Computed values

r²SCAN+U run on SrCaCo(PO4)2 in P-1 finished: magnetic moment = 0.0 μB per atom
r²SCAN+rVV10 run on CsNaLu2Te4 in P63/mmc finished: magnetic moment = 0.0 μB per atom
DFT (r2SCAN) run on CaLaPd6 in P4/mmm, No. 123 finished: magnetic moment = 0.0 μB per atom
DFT (r2SCAN) run on AgZr6P3S6 in P-31m, No. 162 finished: magnetic moment = 0.0 μB per atom
r²SCAN+rVV10 run on K2MgP2S6 in P21/c finished: magnetic moment = 0.0 μB per atom
DFT (r2SCAN) run on La3N4H3 in P2/m, No. 10 finished: magnetic moment = 0.0 μB per atom
optB86b-vdW run on Ru11ReO47Br in P1, No. 1 finished: magnetic moment = 0.0 μB per atom
DFT (r2SCAN) run on Cu6SnSi2S9 in Cc, No. 9 finished: magnetic moment = 0.0 μB per atom
DFT (r2SCAN) run on EuSc4O6 in Cmcm finished: magnetic moment = 0.0 μB per atom
DFT (r2SCAN) run on Tb2SeS in R3m (remark: 4f moments left out) finished: magnetic moment = 0.0 μB per atom
DFT (r2SCAN) run on Ti6N7 in Cm, No. 8 finished: magnetic moment = 0.0 μB per atom
DFT (r2SCAN) run on Ba9Nb10O30 in P-1 finished: magnetic moment = 0.0 μB per atom
DFT (r2SCAN) run on Gd2O2(SO4) in C2/c, No. 15 finished: magnetic moment = 0.0 μB per atom
DFT (PBEsol) run on C40 tantalum digermanide finished: magnetic moment = 0.0 μB per atom
DFT (r2SCAN) run on La2SbN in Cmcm finished: magnetic moment = 0.0 μB per atom
DFT (r2SCAN) run on V2Ru2OsTe in I-4m2, No. 119 finished: magnetic moment = 0.0 μB per atom